First-principles data

LAK on r2SCAN geometries predicts that an O atom (bonded to 1 In, 2 Ga and 1 Zn; 2.85 Å from the defect) at interstitial H (charge +1; as a hydroxyl; nearest metals Zn at 2.3 Å, In at 2.5 Å, Zn at 2.6 Å, Ga at 2.6 Å and Zn at 2.8 Å) in glassy InGaZnO<sub>4</sub> (remark: such values missed their lab check; a learned potential made the glass) has a quadrupole coupling C_Q of ¹⁷O of -1.97 MHz.
HSE06 on r2SCAN geometries predicts that an O atom (bonded to 2 Ga and 1 Zn at 1.85 to 2.06 Å) in amorphous In-Ga-Zn-O (In:Ga:Zn = 2:1:1) (undefected host, quenched structure no. 1) (remark: such values missed their lab check; a learned potential made the glass) has a quadrupole coupling C_Q of ¹⁷O of 4.61 MHz.
HSE06 on r2SCAN geometries gives an O atom (bonded to 1 In, 2 Ga and 1 Zn; 3.31 Å from the defect) at interstitial H (charge -1; as H on metal; nearest metals Ga at 1.7 Å, Zn at 1.7 Å, In at 3.0 Å, Ga at 3.0 Å and In at 3.2 Å) in amorphous In-Ga-Zn oxide (In:Ga:Zn = 2:2:1) (remark: such values missed their lab check; a learned potential made the glass; usually not the lowest form at this charge; includes a lasting rearrangement of the glass) a quadrupole coupling C_Q of ¹⁷O of 3.21 MHz.
LAK on r2SCAN geometries predicts that an O atom (bonded to 2 In, 1 Ga and 1 Zn at 1.88 to 2.25 Å) in amorphous In-Ga-Zn-O (In:Ga:Zn = 3:1:2) (undefected host, quenched structure no. 7) (remark: such values missed their lab check; a learned potential made the glass) has a quadrupole coupling C_Q of ¹⁷O of 1.38 MHz.
r2SCAN gives an O atom (bonded to 1 In and 2 Ga; 3.44 Å from the defect) at interstitial H (charge +1; as a hydroxyl; nearest metals Ga at 2.5 Å, Zn at 2.7 Å, In at 2.8 Å, Ga at 3.4 Å and Ga at 3.4 Å) in amorphous In-Ga-Zn oxide (In:Ga:Zn = 1:3:2) (remark: such values missed their lab check; a learned potential made the glass) a quadrupole coupling C_Q of ¹⁷O of 2.70 MHz and a field-gradient asymmetry η of 0.73.
HSE06 on r2SCAN geometries gives an O atom (bonded to 1 In, 1 Ga and 1 Zn; to 1 In, 1 Ga and 2 Zn without the defect; 2.60 Å from the defect) at interstitial H (charge -1; as a hydroxyl; nearest metals Zn at 2.2 Å, Zn at 2.4 Å, Zn at 2.4 Å, Ga at 2.6 Å and In at 2.9 Å) in amorphous In-Ga-Zn-O (In:Ga:Zn = 1:1:4) (remark: such values missed their lab check; a learned potential made the glass; it may ionize in a larger cell; metals trap two of the electrons, and in HSE06 such forms are almost never as stable as charge +1) a quadrupole coupling C_Q of ¹⁷O of 4.65 MHz.